Q: What does DFT (r2SCAN) give for Fe2O3 (C2/m)?
A: The formation energy per atom is -1.50 eV per atom.
Experimentally, Fe2O3 (R-3c) has a formation enthalpy of -1.708 eV/atom.

Task: estimate the DFT (r2SCAN) result for Fe2MnO4 (R3m) (transition: Curie).
Answer: magnetic energy difference E_disordered − E_ordered 162 meV per spin, local magnetic moment size in the magnetically disordered state relative to the ordered state 101 % and change in pressure from ordered to disordered local moments 2.2 GPa

Task: estimate the DFT (r2SCAN) result for BEuLi2O4 (I-42m).
Answer: volume 9.2 Å³/atom

Q: What does PBEsol, harmonic give for HgInPd2 (P4/mmm)?
A: The lowest Γ-point optical phonon frequency (PBEsol, negative if imaginary) is 90 cm-1, the GGA-PBEsol frequency of the top Gamma-point phonon excluding the LO shift is 162 cm-1, the lowest cell-doubling zone-boundary phonon frequency from PBEsol (imaginary frequencies given as negative) is 33 cm-1, the most negative phonon frequency (PBEsol, 0 if no imaginary modes) is 0 cm-1, the ω_max (PBEsol phonons) is 188 cm-1 and the mean vibrational frequency calculated with the PBEsol functional is 105 cm-1.

Task: estimate the r2SCAN+rVV10 result for BeCrCl4 (P42/mcm).
Answer: theoretical density 2.23 g cm⁻³, decomposition energy (negative if stable) 65 meV/atom and cohesive energy (E_coh) 3.66 eV per atom

Q: What does DFT (r2SCAN) give for CGe3V5 (P63/mcm)?
A: The max. atomic moment is 0.87 μ_B, the saturation magnetic polarisation J_s is 0.00 T, the magnitude of the spin polarization at the Fermi level is 0.0 % and the ferromagnetic stabilization energy relative to the lowest competing magnetic order is -9 meV per magnetic atom.

Q: What does r2SCAN+U+rVV10 give for Cr4F12Na3 (R-3)?
A: The max. atomic moment is 3.11 μ_B, the saturation magnetic polarisation J_s is 0.71 T and the ferromagnetic stabilization energy relative to the lowest competing magnetic order is 8 meV per magnetic atom.

Task: estimate the DFT (r2SCAN) result for KO4Re (I41/amd).
Answer: high-frequency dielectric constant ε_∞ (r2SCAN) 2.41

Task: estimate the PET-MAD, harmonic, on a structure that the potential relaxed and DFT didn't result for Al2KNaS4 (I-4).
Answer: minimum optical mode frequency at Γ from a machine-learning force field (MLFF, imaginary modes negative) 79 cm-1, ML-potential frequency of the top Gamma-point phonon excluding the LO shift 456 cm-1, lowest phonon frequency at cell-doubling wavevectors from a machine-learning potential (negative if imaginary) -23 cm-1, MLIP minimum phonon frequency ω_min (negative if imaginary, otherwise 0) -23 cm-1 and upper limit of the phonon spectrum predicted by an ML potential 526 cm-1

Task: estimate the DFT (r2SCAN) result for Au6La2Sb3 (R-3m).
Answer: formation energy per atom -0.58 eV per atom

Q: What does DFT (r2SCAN) give for GeI2Sb (P3m1)?
A: The net magnetic moment μ is 0.00 μB/atom.

Q: What does HSEsol give for LiYP2Se6 (P-31c)?
A: The volume is 25.6 Å³/atom.

Q: What does hybrid DFT (HSE06) give for Rb2Cu2ZrS4 (C2/m)?
A: The theoretical energy gap is 0.81 eV.

Task: estimate the DFT (r2SCAN) result for MnSn3Zr5 (P63/mcm).
Answer: max. atomic moment 3.94 μ_B, saturation magnetic polarisation J_s 0.00 T, magnitude of the spin polarization at the Fermi level 0.0 % and ferromagnetic stabilization energy relative to the lowest competing magnetic order -11 meV per magnetic atom

Task: estimate the DFT (r2SCAN) result for Zr4CdSi2 (Cmmm).
Answer: volume 19.2 Å³/atom

Q: What does hybrid DFT (HSE06) give for CsN5Ta2Th (P4/mmm)?
A: The theoretical energy gap is 0.39 eV.

Q: What does hybrid DFT (HSE06) give for Bi2IO4Y (P4/mmm)?
A: The theoretical min. direct gap is 2.67 eV.

Task: estimate the r2SCAN+U result for Ba2IrNiO6 (Fm-3m).
Answer: theoretical density 7.89 g cm⁻³ and decomposition energy (negative if stable) -27 meV/atom

Q: What does DFT (r2SCAN) give for ordered Mg0.5Zn0.5Po (I-42d)?
A: The theoretical density is 6.16 g cm⁻³, the decomposition energy (negative if stable) is 14 meV/atom and the cohesive energy (E_coh) is 2.41 eV per atom.

Q: What does DFT (r2SCAN) give for Cr5Mn2Fe (P4/mmm)?
A: The theoretical density is 6.81 g cm⁻³, the decomposition energy (negative if stable) is 23 meV/atom, the cohesive energy (E_coh) is 3.55 eV per atom and the DOS(E_F) is 0.30 per eV per atom.

Task: estimate the r2SCAN+rVV10 result for CaCrP (P4/nmm).
Answer: formation energy per atom -0.86 eV per atom

Task: estimate the DFT (r2SCAN) result for Na3Ta6W8H15 (I4/mmm).
Answer: net magnetic moment μ 0.00 μB/atom

Q: What does DFT-PBE give for Gd2Mg2Yb (I4/mmm)?
A: The theoretical density is 6.03 g cm⁻³, the cohesive energy (E_coh) is 2.47 eV per atom and the DOS(E_F) is 1.26 per eV per atom.

Task: estimate the DFT-PBE result for As4CaRh6 (P-6m2).
Answer: net magnetic moment μ 0.00 μB/atom